MgHfPd3 in Cm, No. 8 by r²SCAN -> calculated band gap with spin-orbit coupling 0.00 eV
MoCr2Ge in P4_2/mmc, No. 131 by r²SCAN -> permittivity at 633 nm (ε1) 4.1, permittivity at 633 nm (ε2) 25